PrOs2B2 in Fddd, no. 70 / DFT (r2SCAN) / ρ_calc: 11.86 g/cm^3 / energy relative to competing phases: -54 meV per atom / D(EF): 0.36 per eV per atom
HfO2: polar orthorhombic HfO2 with 2 O, 1 Zr and 2 H added, and 1 Hf removed, in charge state +2, structure e02520 / PBEsol / relative energy (starting structure = 0): -0.06 eV
FeAlB in Cmcm, no. 63 / DFT (r2SCAN) / largest local moment: 1.54 μB / volume magnetization μ0M: 0.57 T / abs(P(EF)): 20 % / ferromagnetic stabilization energy relative to the lowest competing magnetic order: 33 meV per magnetic atom
YPd2Ga in Pnma, (101) surface / DFT (r2SCAN) / vacuum work function: 3.13 eV
CsCl-type RhAl / DFT (PBEsol) / ρ_calc: 8.22 g/cm^3 / D(EF): 0.23 per eV per atom [experiment: density = 8.1 g/cm³ (X-ray)]
stibioclaudetite (SbAsO3) / rev-vdW-DF2 / formation energy: -1.35 eV/atom
NV⁻ in strained 3C-SiC with ε = (+2, +2, −2)% / r²SCAN with broken-symmetry determinants / energy of the singlet state above the triplet: 0.14 eV
YPd3B in Pm-3m, no. 221 / r²SCAN+rVV10 / magnetization M: 0.00 μB/atom
surface with H3CO–Si(O)(O)–NH–Si–OH dimers / DFT (PBE) / strain plus steric repulsion energy: 0.13 eV per dimer / electron removal energy: 3.73 eV
CsAuF6 in F-43m / DD-r²SCANH with spin-orbit coupling / excess of the smallest direct bandgap over the fundamental bandgap at the DD-r2SCANH level: 0.03 eV
EuNiGe2 in Cmcm / DFT (r2SCAN) / largest local moment: 6.72 μB / volume magnetization μ0M: 0.00 T / abs(P(EF)): 0.0 % / ferromagnetic stabilization energy relative to the lowest competing magnetic order: -18 meV per magnetic atom
TiNbC2 in R-3m, no. 166 / DFT (r2SCAN) / ρ_calc: 6.39 g/cm^3 / energy relative to competing phases: 0 meV per atom / cohesive energy of the solid: 7.43 eV/atom / D(EF): 0.30 per eV per atom
BeAlB in F-43m, no. 216 / DFT (r2SCAN) / mean atomic volume: 10.1 Å³/atom
as-grown Ge:Ga (Ga concentration 10^20.07 cm⁻³, growth at 800 °C) / HSE (25% exact exchange in Si, 33% in Ge) defect energies with mass action (remark: an upper limit) / log10 of the compensating charge density in e/cm³: 12
Rb7Al3O8 in I-4m2, no. 119 / DFT (r2SCAN) / mean atomic volume: 21.2 Å³/atom
CaTbAl4 in F-43m, no. 216 / BEEF-vdW (remark: 4f levels left out) / computed E_gap: 0.00 eV